DFT results

| compound | symmetry | theory | net magnetization [Bohr magnetons per atom] |
|---|---|---|---|
| Ta2Fe3Co | P63/mmc | DFT (r2SCAN) | 1.37 |
| RbLa$_2$Br$_6$ | C2/m, monoclinic | r²SCAN+rVV10 | 0.00 |
| Sc$_3$InO | Cm, monoclinic | DFT (r2SCAN) | 0.06 |
| FrBiMnCl$_6$ | P312, trigonal | r²SCAN+U+rVV10 | 0.56 |
| Hg$_3$MnS$_4$ | Pmn2$_1$, orthorhombic | r²SCAN+rVV10 | 0.00 |
| Rb3Hg2NiF9 | P-3m1 | r²SCAN+U | 0.00 |
| TlCd$_2$MnBr$_8$ | P-1, triclinic | r²SCAN+U+rVV10 | 0.33 |
| ScFe$_5$Al$_7$ | Imm2, orthorhombic | DFT (r2SCAN) | 0.78 |
| C$_{16}$H$_{12}$Cl$_2$CuN$_2$O$_6$ | P-1, triclinic | r²SCAN+rVV10 | 0.00 |
| K2Ni(NO3)4 | Cc | r²SCAN+U | 0.11 |
| Ru$_{12}$Zn$_2$P$_7$ | P-6, hexagonal | DFT (r2SCAN) | 0.05 |